Calculated properties

1. CaP [P-62m]: r2SCAN with HSE06 band edges (remark: only lower bounds) p-type pinning energy E_pin(p) − E_VBM -0.75 eV, depth of the n-type pinning level below E_C -0.08 eV
2. InP, interstitial potassium (Kᵢ) diffusion, singly positive: HSE barrier to long-range migration in 3D 1.29 eV